Computed values

At the r²SCAN+rVV10 level, the (001) surface of Zr2Ti2C3 (C2/m) (15.8 Å film) shows a work function of 3.48 eV.
At the r²SCAN+D3(BJ) level, a neutral I-on-Br antisite in Au2BrI (Cmme) (32-atom cell, from the pure elements) shows a formation energy of 0.07 eV.
According to PET-OMat-S (machine-learned potential), monoclinic Y4RhNi (C2/c, no. 15) has a formation energy of -0.44 eV/atom.
At the hybrid DFT (HSE06) level, tetragonal Zr4NS(100) surface (I4_1md, no. 109) (d_slab = 7.9 Å) shows a density of states within about 0.2 eV of the Fermi level of 0.594 states/eV per atom.
At the HSE12s level, the neutral barium vacancy in orthorhombic BaGa2Ge2 (Cmcm, no. 63) (simulation box of 30 atoms) shows a density of states within about 0.4 eV of the Fermi level of 0.191 states/eV per atom.
According to DFT (LDA), monoclinic Ag5Zn2Ga4(100) surface (C2/m, no. 12) (d_slab = 9.2 Å) (remark: doubtful: it includes the strain energy of another functional's geometry) has a surface energy of 1.40 J/m2.
At the DFT (PBEsol) level, substitutional gallium on the silicon site in orthorhombic Mn2Co3Si (Cmmm, no. 65) (1 out of 6) shows a density of states within about 0.4 eV of the Fermi level of 0.602 states/eV per atom, a spin polarisation near the Fermi level of 72.16 %, a net spin moment of the cell of 53.02 μB and a largest spin moment on one atom of 2.930 μB.
At the DFT (LDA) level, Pt substituting for Pb in rock-salt PbSe (Fm-3m) (3.7% Pt) shows a net spin moment of the cell of 1.998 μB and a largest spin moment on one atom of 0.652 μB.
At the DFT (PBEsol) level, monoclinic PdCo3SiGe3 (Cm, no. 8) shows a volume of 13.3 Å³/atom.
At the rSCAN level, substitutional silicon on the phosphorus site in trigonal InGaPSb (P3m1, no. 156) (dopant: Si, 25%) shows a density of states within about 0.4 eV of the Fermi level of 0.153 states/eV per atom.
According to HISS, rhombohedral Ca2NH (R-3m, no. 166) has a calculated band gap of 3.41 eV.
According to r²SCAN+SOC, rhombohedral Sc2Zr3Zn2 (R3m, no. 160) (remark: doubtful: it includes the strain energy of another functional's geometry) has a formation energy of -0.19 eV/atom.
According to DFT (PBEsol), orthorhombic BaNiF4(010) surface (Cmc2_1, no. 36) (d_slab = 7.2 Å) (remark: doubtful: two programs disagree under PBEsol) has a calculated band gap of 0.54 eV.
According to r²SCAN+rVV10, the neutral molybdenum vacancy (next to 3 S and 3 Se) in trigonal TaMoS3Se (P3m1, no. 156) (simulation box of 36 atoms) has a density of states within about 0.4 eV of the Fermi level of 0.496 states/eV per atom.
At the DFT (PBEsol) level, tetragonal YPd7Si2 (I4/mmm, no. 139) shows a lowest optical phonon at the zone centre (negative if imaginary) of 70.41 cm⁻¹.
At the PBE0-1/3 level, Bi2Sb4SeTe8 (P3m1) shows a calculated widest gap near the Fermi level of 1.373 eV and a calculated gap between filled and empty levels of 1.373 eV.
According to hybrid DFT (HSE06), tetragonal SrIr2SnSb(100) surface (P4/nmm, no. 129) (d_slab = 6.6 Å) has a density of states within about 0.2 eV of the Fermi level of 0.423 states/eV per atom.
According to EV93, cubic TiAuAl(110) surface (F-43m, no. 216) (d_slab = 8.5 Å) has a work function of 3.59 eV.
At the DFT (PBEsol) level, substitutional manganese on the silver site (next to 3 Ag and 5 Te) in triclinic Ag2Te2Se (P-1, no. 2) (1 out of 12) shows a mean distance from the doped site to its 8 nearest neighbours of 3.065 Å and a change in volume per atom of 4.476 %.
At the HISS level, trigonal WCo4Al(10-10) surface (P-3m1, no. 164) (d_slab = 4.0 Å) shows a density of states within about 0.2 eV of the Fermi level of 0.275 states/eV per atom, a spin polarisation near the Fermi level of 27.35 % and a largest spin moment on one atom of 2.183 μB.
At the DFT (r2SCAN) level, tetragonal Cs2Sr2PAs (P4mm, no. 99) shows a calculated widest gap near the Fermi level of 1.554 eV and a calculated gap between filled and empty levels of 1.554 eV.
According to DFT (LDA), the neutral bismuth vacancy (site 1 of 2) in trigonal Bi2SbSe3 (P-3m1, no. 164) (relative to the pure elements, supercell of 36 atoms) (remark: doubtful: it includes the strain energy of another functional's geometry) has a formation energy of 2.66 eV.
According to hybrid DFT (HSE06), neutral antisite germanium on the aluminum sublattice (4-fold site) in rhombohedral LaAgAl4Ge2 (R-3m, no. 166) (simulation box of 32 atoms) has a density of states within about 0.4 eV of the Fermi level of 0.243 states/eV per atom.
According to vdW-DF2, substitutional magnesium on the scandium site in cubic ScRh3C (Pm-3m, no. 221) (1 out of 8) (remark: doubtful: it includes the strain energy of another functional's geometry) has a substitution energy of 0.95 eV.
At the r²SCAN+rVV10 level, substitutional chromium on the copper site (next to 4 Al and 4 Cu) in β1-Cu3Al (Fm-3m, no. 225) (1 out of 24) (remark: doubtful) shows a net spin moment of the cell of 3.496 μB.
According to PET-MAD-S 1.6 (machine-learned potential), orthorhombic In2TeS (Ima2, no. 46) has a volume of 30.0 Å³/atom.
At the DFT (PBEsol) level, a neutral Mn vacancy in LiMnO4 (Cmcm) (48-atom cell) (remark: doubtful: the moment doesn't fit the electron count, so bands are partly filled on this k-mesh) shows a net spin moment of the cell of 3.109 μB and a largest spin moment on one atom of 0.604 μB.
According to hybrid DFT (HSE06), substitutional magnesium on the silver site (site 1 of 2) in monoclinic Pt5Ag3 (C2/m, no. 12) (1 out of 9) has a density of states within about 0.4 eV of the Fermi level of 0.568 states/eV per atom.
At the MACE-MPA-0 (machine-learned potential) level, neutral antisite calcium on the antimony sublattice (5-fold site) in tetragonal Ca2MgPd4Sb3 (P-4m2, no. 115) (relative to the pure elements, supercell of 30 atoms) shows a formation energy of 1.03 eV.
According to rev-vdW-DF2, a thin (110)-oriented layer of Ba3Pd2Ge4 (slab thickness of about 8 Å, indexed in the ordered cell, Pd atoms nearest the surface replaced with Ni) has a work function of 3.21 eV.
According to hybrid DFT (HSE06), substitutional gallium on the germanium site in triclinic Sr2GeAsSb (P-1, no. 2) (1 out of 6) has a density of states within about 0.4 eV of the Fermi level of 0.140 states/eV per atom.
According to MS1, orthorhombic Pt2B (Fddd, no. 70) has a calculated band gap of 0.00 eV.